Simulation summary

| formula | case | functional | remark | core-level Zr 3d5/2 binding-energy shift (relative to the substrate's own line) [eV] |
|---|---|---|---|---|
| hydroxylated (-111) face of monoclinic-phase ZrO2 bearing 4.5 bridging OH groups per square nanometer | surface Zr atom (bonded to 6 O, and to F of the adsorbate; 1.4 Å below the adsorbate-free surface's top heavy atom; one of 2 alike) beside reacted F2 (split into 2 × F (on Zr)), coverage 0.75 per nm² | HSE06 ΔSCF on r2SCAN+rVV10 geometries | its lab check passed, but had no case like this; other products may be lower; less sure for a transition metal in a compound | 0.21 |